DFT results

trigonal Cl₂Er₂N (P3̄m1); phonons alone in r²SCAN, at 300 K; mean free path of conduction electrons at 300 K with the r2SCAN meta-GGA 5.0 nm
rhombohedral C₃Hf₄N (R3̄m); phonons alone in r²SCAN, at 300 K; mean free path of conduction electrons at 300 K with the r2SCAN meta-GGA 16.0 nm
monoclinic Al₂Mo₃Si₄ (C2); phonons alone in r²SCAN, at 300 K; mean free path of conduction electrons at 300 K with the r2SCAN meta-GGA 4.9 nm
orthorhombic NO₂Zr₆ (Pnnm); phonons alone in r²SCAN, at 300 K; mean free path of conduction electrons at 300 K with the r2SCAN meta-GGA 3.6 nm
monoclinic Hf₃N₂Zr (Pm); phonons alone in r²SCAN, at 300 K; mean free path of conduction electrons at 300 K with the r2SCAN meta-GGA 5.5 nm
monoclinic N₂OZr₈ (C2/m); phonons alone in r²SCAN, at 300 K; mean free path of conduction electrons at 300 K with the r2SCAN meta-GGA 4.3 nm
tetragonal GeNiPd (P4/nmm); phonons alone in r²SCAN, at 300 K; mean free path of conduction electrons at 300 K with the r2SCAN meta-GGA 25.4 nm
Zr3ZnO (Cmcm); phonons alone in r²SCAN, at 300 K; mean free path of conduction electrons at 300 K with the r2SCAN meta-GGA 3.0 nm
trigonal CHf₆O (P3̄1c); phonons alone in r²SCAN, at 300 K; mean free path of conduction electrons at 300 K with the r2SCAN meta-GGA 9.0 nm
MgB (R-3m); phonons alone in r²SCAN, at 300 K; mean free path of conduction electrons at 300 K with the r2SCAN meta-GGA 28.6 nm
Y4ZnS2 (Cmcm); phonons alone in r²SCAN, at 300 K; mean free path of conduction electrons at 300 K with the r2SCAN meta-GGA 2.6 nm
tetragonal Mo₃W₄ (I4/mmm); phonons alone in r²SCAN, at 300 K; mean free path of conduction electrons at 300 K with the r2SCAN meta-GGA 14.8 nm
trigonal C₂Ga₂TiV₃ (P3m1); phonons alone in r²SCAN, at 300 K; mean free path of conduction electrons at 300 K with the r2SCAN meta-GGA 6.3 nm
hexagonal Cu₄YZn (P6̄m2); phonons alone in r²SCAN, at 300 K; mean free path of conduction electrons at 300 K with the r2SCAN meta-GGA 6.0 nm
orthorhombic Al₅FeNi (Amm2); phonons alone in r²SCAN, at 300 K; mean free path of conduction electrons at 300 K with the r2SCAN meta-GGA 10.7 nm
monoclinic Hf₄N₈Zr₃ (C2/m); phonons alone in r²SCAN, at 300 K; mean free path of conduction electrons at 300 K with the r2SCAN meta-GGA 7.0 nm
MgNiIr (P4322); phonons alone in r²SCAN, at 300 K; mean free path of conduction electrons at 300 K with the r2SCAN meta-GGA 6.6 nm
rhombohedral Al₂Li₃ (R3̄m); phonons alone in r²SCAN, at 300 K; mean free path of conduction electrons at 300 K with the r2SCAN meta-GGA 16.6 nm
rhombohedral Hf₄N₅Zr (R3̄m); phonons alone in r²SCAN, at 300 K; mean free path of conduction electrons at 300 K with the r2SCAN meta-GGA 4.3 nm
monoclinic Nb₂Se (C2/m); phonons alone in r²SCAN, at 300 K; mean free path of conduction electrons at 300 K with the r2SCAN meta-GGA 2.7 nm
Pu2C3-type C₃Th₂; phonons alone in r²SCAN, at 300 K; mean free path of conduction electrons at 300 K with the r2SCAN meta-GGA 3.0 nm
cubic Ho₃In₂Ni₆ (Im3̄m); phonons alone in r²SCAN, at 300 K; mean free path of conduction electrons at 300 K with the r2SCAN meta-GGA 3.7 nm
cubic GeNi₆Pr₁₂ (Im3̄); phonons alone in r²SCAN, at 300 K; mean free path of conduction electrons at 300 K with the r2SCAN meta-GGA 1.3 nm
trigonal Lu₃S₂Se (P3̄m1); phonons alone in r²SCAN, at 300 K; mean free path of conduction electrons at 300 K with the r2SCAN meta-GGA 2.7 nm
Sr3Cu2Ge3 (Cmcm); phonons alone in r²SCAN, at 300 K; mean free path of conduction electrons at 300 K with the r2SCAN meta-GGA 3.3 nm
orthorhombic Ca₃Cu₆Ga₅ (Immm); phonons alone in r²SCAN, at 300 K; mean free path of conduction electrons at 300 K with the r2SCAN meta-GGA 5.9 nm
tetragonal Mo₇Ti (P4/mmm); phonons alone in r²SCAN, at 300 K; mean free path of conduction electrons at 300 K with the r2SCAN meta-GGA 14.8 nm
orthorhombic Cu₄Ge₄Sm₃ (Immm); phonons alone in r²SCAN, at 300 K; mean free path of conduction electrons at 300 K with the r2SCAN meta-GGA 13.8 nm
Cl₂NTi₂ MXene; phonons alone in r²SCAN, at 300 K; mean free path of conduction electrons at 300 K with the r2SCAN meta-GGA 6.2 nm
orthorhombic HfN₃Ti₂ (Immm); phonons alone in r²SCAN, at 300 K; mean free path of conduction electrons at 300 K with the r2SCAN meta-GGA 3.3 nm
tetragonal AuGaSn (P4/nmm); phonons alone in r²SCAN, at 300 K; mean free path of conduction electrons at 300 K with the r2SCAN meta-GGA 7.5 nm
La6TbSe8 (Fm-3m); phonons alone in r²SCAN, at 300 K; mean free path of conduction electrons at 300 K with the r2SCAN meta-GGA 7.3 nm